First-principles data

revPBE gives a neutral copper-on-aluminum antisite defect in tetragonal CuAl (P4/mmm) (32-atom supercell) a density of states within about 0.4 eV of the Fermi level of 0.265 states/eV per atom.

r²SCAN gives a neutral Si vacancy (site 2 of 3) in Si4GeSn3 (Cm) (32-atom cell) a density of states within about 0.4 eV of the Fermi level of 0.176 states/eV per atom.

r²SCAN gives the (110) surface of tetragonal CrB (I41/amd) (6.1 Å film) a density of states within about 0.4 eV of the Fermi level of 0.651 states/eV per atom.

PBEsol gives hexagonal Co6LiP4 (P-6m2) a density of states within about 0.4 eV of the Fermi level of 0.569 states/eV per atom.

PBEsol predicts that a substitutional gallium impurity at the silicon site in tetragonal Zr2Si (I4/mcm) (on 1 of 8 sublattice sites) has a density of states within about 0.4 eV of the Fermi level of 0.619 states/eV per atom.

LAK gives a substitutional boron impurity at the carbon site in rhombohedral NbZrCN (R3m) (B doping level: 25%) a density of states within about 0.4 eV of the Fermi level of 0.304 states/eV per atom.

r²SCAN gives a neutral missing nickel atom in Cu3Au-type Pt3Ni (32-atom supercell) a density of states within about 0.4 eV of the Fermi level of 1.126 states/eV per atom, a spin polarisation near the Fermi level of -37.33 %, a net spin moment of the cell of 10.82 μB and a largest spin moment on one atom of 1.057 μB.

PBEsol gives the hexagonal WN(10-10) surface (P6_3mc) (10.1-Å-thick slab) a density of states within about 0.4 eV of the Fermi level of 0.618 states/eV per atom.

PBE gives a neutral missing silver atom in cubic Al2PdAg (Fm-3m) (32-atom supercell) a density of states within about 0.4 eV of the Fermi level of 0.225 states/eV per atom.

rVV10 gives a substitutional lead impurity at the manganese site in hexagonal TaMnSe2Te2 (P-6m2) (on 1 of 4 sublattice sites) (remark: not the ground state) a density of states within about 0.4 eV of the Fermi level of 0.648 states/eV per atom, a spin polarisation near the Fermi level of 1.10 % and a largest spin moment on one atom of 2.733 μB.

PBEsol gives neutral interstitial arsenic in trigonal In3NAs2 (P3m1) (24-atom supercell) a density of states within about 0.4 eV of the Fermi level of 0.224 states/eV per atom.

MS2 predicts that a substitutional antimony impurity at the germanium site in rhombohedral CaSiGe (R3m) (Sb doping level: 25%) has a density of states within about 0.4 eV of the Fermi level of 0.325 states/eV per atom.

PBEsol predicts that a neutral missing titanium atom (14-fold site) in hexagonal Ga4Ti5 (P6_3/mcm) (36-atom supercell) has a density of states within about 0.4 eV of the Fermi level of 1.020 states/eV per atom.

LDA gives a sheet of Zn3Si2GeS9 a density of states within about 0.4 eV of the Fermi level of 0.201 states/eV per atom.

LDA gives AlB2-type TaB2 a density of states within about 0.4 eV of the Fermi level of 0.309 states/eV per atom.

LDA predicts that a neutral Cu vacancy in Be3Cu (C2/m) (24-atom cell) has a density of states within about 0.4 eV of the Fermi level of 0.178 states/eV per atom.

PBE gives tetragonal Al6CuAg (P4/mmm) a density of states within about 0.4 eV of the Fermi level of 0.343 states/eV per atom.

r²SCAN predicts that a substitutional niobium impurity at the titanium site in orthorhombic Mo4TaTi (Amm2) (on 1 of 6 sublattice sites) has a density of states within about 0.4 eV of the Fermi level of 0.653 states/eV per atom.

PBE predicts that a neutral vanadium-on-tungsten antisite defect (site 2 of 2) in orthorhombic NbW2VS8 (Pmm2) (24-atom supercell) has a density of states within about 0.4 eV of the Fermi level of 0.412 states/eV per atom, a spin polarisation near the Fermi level of -11.23 %, a net spin moment of the cell of 2.76 μB and a largest spin moment on one atom of 1.050 μB.

LDA predicts that a neutral missing titanium atom (next to 6 Al, 4 Ga and 2 Ti) in tetragonal AlGaTi (I4_1md) (24-atom supercell) has a density of states within about 0.4 eV of the Fermi level of 0.427 states/eV per atom.

r²SCAN predicts that O substituting for C (site 1 of 8) in Hf2Ta3Nb3C8 (Cm) (6.25% O) has a density of states within about 0.4 eV of the Fermi level of 0.273 states/eV per atom.

LDA predicts that a substitutional cadmium impurity at the magnesium site (site 3 of 3) in hexagonal Mg7Li (P-6m2) (biaxial ε_∥ = +0.5% on (0001), doping level 1/21) has a density of states within about 0.4 eV of the Fermi level of 0.381 states/eV per atom.

PBE gives a substitutional silver impurity at the indium site in InTi2C MAX phase (Ag doping level: 25%) a density of states within about 0.4 eV of the Fermi level of 0.504 states/eV per atom.

r²SCAN gives tetragonal WSi2 a density of states within about 0.4 eV of the Fermi level of 0.098 states/eV per atom.

PBEsol gives orthorhombic AlCuNb2 (Pmmm) a density of states within about 0.4 eV of the Fermi level of 0.648 states/eV per atom.

PBEsol gives a substitutional nitrogen impurity at the carbon site (site 4 of 4) in monoclinic Si5C4Ge (Cm) (N doping level: 12.5%) a density of states within about 0.4 eV of the Fermi level of 0.142 states/eV per atom.

LAK gives monoclinic MoNbS3 (P2_1/m) a density of states within about 0.4 eV of the Fermi level of 0.334 states/eV per atom.

PBEsol predicts that cubic RuZrSrBaO6 (F-43m) has a density of states within about 0.4 eV of the Fermi level of 0.296 states/eV per atom, a spin polarisation near the Fermi level of -54.27 %, a largest spin moment on one atom of 1.379 μB and an energy of mixing from Sr2ZrRuO6 and Ba2ZrRuO6 in the I4/m structure of 8.742 meV/atom.

PBEsol predicts that orthorhombic Al6NbTi (Cmmm) has a density of states within about 0.4 eV of the Fermi level of 0.324 states/eV per atom.

PBE+D3(BJ) gives a neutral Zr-on-Ti antisite in ZrTiSe4 (P2/m) (24-atom cell) a density of states within about 0.4 eV of the Fermi level of 0.240 states/eV per atom.

revTPSS gives a neutral sulfur-on-cobalt antisite defect in tetragonal Co2NiS4 (I4_1/amd) (28-atom supercell) a density of states within about 0.4 eV of the Fermi level of 0.442 states/eV per atom.

LDA predicts that monoclinic WMo2NbTe8 (Pm) has a density of states within about 0.4 eV of the Fermi level of 0.340 states/eV per atom.